Simulation summary

[r2SCAN+rVV10] Zn4BeS5 (I-4m2): net magnetic moment μ = 0.00 μ_B/atom
[r2SCAN meta-GGA] O₆Ru₂Zn (P321, no. 150): net magnetic moment μ = 0.00 μ_B/atom
[HSE06+D3] CdCu₂SSnTe₃ (Cm, no. 8): net magnetic moment μ = 0.00 μ_B/atom
[r2SCAN meta-GGA] MgNi₂P₄ (Fddd, no. 70): net magnetic moment μ = 0.00 μ_B/atom